{"compound": "P21/c HfO2 with 3.12% of the cations replaced by Be, charge-balanced by O vacancies at 1.56% site concentration", "system": "clamped to the polar phase's (111) plane at +2% biaxial strain, in its own lowest orientation, one quasi-random Hf31BeO63 cell", "method": "r²SCAN+rVV10", "Z*(Be), mean [e]": 2.00, "Z*(Hf), mean [e]": 5.12, "Z*(O), mean [e]": -2.55}